First-principles data

vacancy of oxygen at the 180-degree domain wall on (010) in polar orthorhombic (Pca21) HfO2, locally Pbca wall with tetragonal-mode reversal but no polar-layer shift, moving with O going through the metal plane, one q = +1 defect per 53 Å² of wall, located at (0.25, 0.75, 0.25) in the non-polar parent cell, 3-fold O site / HSE06 on r2SCAN+rVV10 geometries (remark: not checked against measurements; uncorrected for its images' field, which can attract the wall) / E_b (wall step through the defect, easier direction) 0.896 eV / barrier to the wall stepping through the defect in the less favorable direction 0.992 eV / overall activation energy for the domain wall to cross the defect, easier direction 1.086 eV / overall energy barrier for the domain wall to pass the defect, harder direction 1.087 eV
Nb on the Hf sublattice at the 180° domain boundary on (100) in polar orthorhombic HfO2 (Pca2_1, No. 29), tetragonal order retained and polar layers in registry across the DW, defect charge +1, site (0, 0, 0) of the nonpolar reference cell, 1 defect/51 Å² of DW, DW propagation by intra-tetrahedral O displacement / LDA on r2SCAN+rVV10 geometries (remark: not checked against measurements; the fixed cell favours places midway through a step; depends on the cell's width; uncorrected for its images' field, which can attract the wall) / E_b (wall step through the defect, easier direction) 0.483 eV / barrier to the wall stepping through the defect in the less favorable direction 0.484 eV / overall activation energy for the domain wall to cross the defect, easier direction 0.483 eV / overall energy barrier for the domain wall to pass the defect, harder direction 0.484 eV
O in place of N at the 180° domain wall on (21-30) in wurtzite GaN, an IDB* with a kink every 2½ cells, whose step moves those kinks, charge +1, one defect per 87 Å² of wall / r2SCAN on r2SCAN+rVV10 geometries (remark: not checked against measurements; uncorrected for its images' field, which can attract the wall) / E_b (wall step through the defect, easier direction) 0.967 eV / barrier to the wall stepping through the defect in the less favorable direction 0.969 eV / overall activation energy for the domain wall to cross the defect, easier direction 1.330 eV / overall energy barrier for the domain wall to pass the defect, harder direction 1.363 eV
O in place of N at the 180° domain wall on (21-30) in wurtzite AlN, an IDB* with a kink every 2½ cells, whose step moves those kinks, charge +1, one defect per 123 Å² of wall / PBEsol on r2SCAN+rVV10 geometries (remark: not checked against measurements; uncorrected for its images' field, which can attract the wall) / E_b (wall step through the defect, easier direction) 1.004 eV / barrier to the wall stepping through the defect in the less favorable direction 1.007 eV / overall activation energy for the domain wall to cross the defect, easier direction 1.535 eV / overall energy barrier for the domain wall to pass the defect, harder direction 1.547 eV
Al in place of Hf paired with a vacancy of O at the 180° domain wall on (010) in polar orthorhombic (Pca21) Hf0.5Zr0.5O2, with the tetragonal pattern reversed and the polar layers in register, which is locally Pbca, cations ordered in planes that alternate along c, charge +1, defect at (0, 0, 0) and (-0.25, -0.25, 0.25) of the non-polar parent's cell, 3-fold O site, one defect per 53 Å² of wall, wall moving with oxygen crossing the cation plane / LDA on r2SCAN+rVV10 geometries (remark: not checked against measurements; uncorrected for its images' field, which can attract the wall) / E_b (wall step through the defect, easier direction) 0.463 eV / barrier to the wall stepping through the defect in the less favorable direction 0.478 eV / overall activation energy for the domain wall to cross the defect, easier direction 1.016 eV / overall energy barrier for the domain wall to pass the defect, harder direction 1.049 eV
Sn replacing Al at the 180° (10-10) DW in wurtzite-phase AlN, zigzag-type IDB*, defect charge state +1, defect coverage of one per 93 Å² of wall, planar wall displacement / r2SCAN+rVV10 (remark: not checked against measurements; uncorrected for its images' field, which can attract the wall) / E_b (wall step through the defect, easier direction) 3.009 eV / barrier to the wall stepping through the defect in the less favorable direction 3.086 eV / overall activation energy for the domain wall to cross the defect, easier direction 3.219 eV / overall energy barrier for the domain wall to pass the defect, harder direction 3.234 eV
Mg in place of Al at the 180° domain wall on (21-30) in wurtzite AlN, an IDB* with a kink every 2½ cells, whose step moves those kinks, at -2% biaxial strain across the polar axis, charge -1, one defect per 81 Å² of wall / r2SCAN+rVV10 (remark: not checked against measurements; uncorrected for its images' field, which can attract the wall) / E_b (wall step through the defect, easier direction) 1.136 eV / barrier to the wall stepping through the defect in the less favorable direction 1.146 eV / overall activation energy for the domain wall to cross the defect, easier direction 1.428 eV / overall energy barrier for the domain wall to pass the defect, harder direction 1.464 eV
H replacing N at the 180° (10-10) DW in wurtzite-phase AlN, zigzag-type IDB*, defect charge state +2, defect coverage of one per 93 Å² of wall, planar wall displacement / LDA on r2SCAN+rVV10 geometries (remark: not checked against measurements; uncorrected for its images' field, which can attract the wall) / E_b (wall step through the defect, easier direction) 2.361 eV / barrier to the wall stepping through the defect in the less favorable direction 3.110 eV / overall activation energy for the domain wall to cross the defect, easier direction 3.539 eV / overall energy barrier for the domain wall to pass the defect, harder direction 3.607 eV
a vacancy of Pb paired with a vacancy of O at the 180° domain wall on (100) in tetragonal PbTiO3, with a and b clamped to SrTiO3, charge 0, defect at (0, 0, 0) and (-0.5, 0, -0.5) of the non-polar parent's cell, one defect per 65 Å² of wall, wall moving held flat / r2SCAN on r2SCAN+rVV10 geometries (remark: not checked against measurements) / E_b (wall step through the defect, easier direction) 0.275 eV / barrier to the wall stepping through the defect in the less favorable direction 0.636 eV / overall activation energy for the domain wall to cross the defect, easier direction 0.602 eV / overall energy barrier for the domain wall to pass the defect, harder direction 1.038 eV / ΔE‡ for motion of the undefected domain wall, same area of wall 0.331 eV
a vacancy of O at the 180° domain wall on (010) in polar orthorhombic (Pca21) ZrO2, with the tetragonal pattern reversed and the polar layers in register, which is locally Pbca, charge 0, defect at (0.25, 0.25, 0.25) of the non-polar parent's cell, 4-fold O site, one defect per 54 Å² of wall, wall moving with oxygen crossing the cation plane / LDA on r2SCAN+rVV10 geometries (remark: not checked against measurements) / E_b (wall step through the defect, easier direction) 0.706 eV / barrier to the wall stepping through the defect in the less favorable direction 0.728 eV / overall activation energy for the domain wall to cross the defect, easier direction 0.716 eV / overall energy barrier for the domain wall to pass the defect, harder direction 0.728 eV / ΔE‡ for motion of the undefected domain wall, same area of wall 0.690 eV
a vacancy of N at the 180° domain wall on (11-20) in wurtzite AlN, the armchair inversion boundary, charge +1, one defect per 107 Å² of wall, wall moving held flat / PBEsol on r2SCAN+rVV10 geometries (remark: not checked against measurements; uncorrected for its images' field, which can attract the wall) / E_b (wall step through the defect, easier direction) 1.669 eV / barrier to the wall stepping through the defect in the less favorable direction 1.669 eV / overall activation energy for the domain wall to cross the defect, easier direction 2.091 eV / overall energy barrier for the domain wall to pass the defect, harder direction 2.107 eV
C in place of N at the 180° domain wall on (21-30) in wurtzite AlN, an IDB* with a kink every 2½ cells, whose step moves those kinks, at +4% biaxial strain across the polar axis, charge -1, one defect per 83 Å² of wall / r2SCAN on r2SCAN+rVV10 geometries (remark: not checked against measurements; uncorrected for its images' field, which can attract the wall) / E_b (wall step through the defect, easier direction) 0.521 eV / barrier to the wall stepping through the defect in the less favorable direction 0.523 eV / overall activation energy for the domain wall to cross the defect, easier direction 0.734 eV / overall energy barrier for the domain wall to pass the defect, harder direction 0.746 eV
Zr in place of Ga at the 180° domain wall on (21-30) in wurtzite GaN, an IDB* with a kink every 2½ cells, whose step moves those kinks, charge +1, one defect per 87 Å² of wall / PBEsol on r2SCAN+rVV10 geometries (remark: not checked against measurements; uncorrected for its images' field, which can attract the wall) / E_b (wall step through the defect, easier direction) 0.736 eV / barrier to the wall stepping through the defect in the less favorable direction 0.741 eV / overall activation energy for the domain wall to cross the defect, easier direction 1.246 eV / overall energy barrier for the domain wall to pass the defect, harder direction 1.268 eV
Zr on the Hf sublattice at the 180° domain boundary on (010) in polar orthorhombic Hf0.5Zr0.5O2 (Pca2_1, No. 29), with the tetragonal pattern kept and the polar layers in register, cations ordered in planes that alternate along c, at +1% biaxial strain across the polar axis, charge 0, defect at (0, 0, 0) of the non-polar parent's cell, one defect per 53 Å² of wall, wall moving with oxygen staying in its cation tetrahedron / PBEsol on r2SCAN+rVV10 geometries (remark: not checked against measurements) / E_b (wall step through the defect, easier direction) 0.136 eV / barrier to the wall stepping through the defect in the less favorable direction 0.158 eV / overall activation energy for the domain wall to cross the defect, easier direction 0.195 eV / overall energy barrier for the domain wall to pass the defect, harder direction 0.197 eV / ΔE‡ for motion of the undefected domain wall, same area of wall 0.179 eV
Mg replacing Ga at the 180° (10-10) DW in wurtzite-phase GaN, zigzag-type IDB*, defect charge state -1, defect coverage of one per 197 Å² of wall, planar wall displacement / r2SCAN+rVV10 (remark: not checked against measurements; uncorrected for its images' field, which can attract the wall) / E_b (wall step through the defect, easier direction) 6.460 eV / barrier to the wall stepping through the defect in the less favorable direction 6.653 eV / overall activation energy for the domain wall to cross the defect, easier direction 6.812 eV / overall energy barrier for the domain wall to pass the defect, harder direction 6.812 eV
Si replacing Al at the 180° (10-10) DW in wurtzite-phase AlN, zigzag-type IDB*, defect charge state +1, defect coverage of one per 93 Å² of wall, planar wall displacement / HSE06 on r2SCAN+rVV10 geometries (remark: not checked against measurements; uncorrected for its images' field, which can attract the wall) / E_b (wall step through the defect, easier direction) 3.577 eV / barrier to the wall stepping through the defect in the less favorable direction 3.711 eV / overall activation energy for the domain wall to cross the defect, easier direction 3.616 eV / overall energy barrier for the domain wall to pass the defect, harder direction 3.711 eV